DFT results

We ran PBE+U on Sn2VO4 (P42/mbc) and found that its largest atomic spin magnetic moment is 1.090 μB. When Sn2CO6 (#21) is calculated with MACE-MPA-0 (machine-learned potential) (remark: doubtful: it relaxed to a cell whose proportions differ from the given one's by over 8%; without LO-TO splitting), the top zone-centre optical mode is 943 1/cm. In the lab, Ba0.5Sr0.5TiO3 (alloy, Pm-3m) shows an optical gap of 3.96 eV (film). When BaSrTi2O6 (#123) is calculated with HSEsol, the calculated band gap is 3.19 eV. We ran PET-OMAD-S (machine-learned potential) on ordered Cd0.5Zn0.5Se (#156) and found that its average volume per atom is 25.2 Å³ per atom. When SnGe2Si2 (R3m) (at 1 GPa) is calculated with PBE, the average volume per atom is 24.3 Å³ per atom. We ran HSE06@PBE on GaBNAs (P-6m2) and found that its calculated band gap is 1.00 eV. We ran PET-OMat-S (machine-learned potential) on ZnSiS3 (#161) (+1% uniaxial strain along [0001]) and found that its average volume per atom is 17.4 Å³ per atom. We ran PBE on SnZnO2 (#156) and found that its CBM effective mass is 0.48 m_e.